* Hf3Fe2Cu in P4/mmm: DFT-PBEsol formation energy -0.27 eV/atom